Calculations on SrRhCu (space group Imma) with r²SCAN yield a bulk modulus B of 90 GPa. With r2SCAN+U, we obtain for Ca2TaMoO6 (space group P21/c) a bulk modulus B of 174 GPa.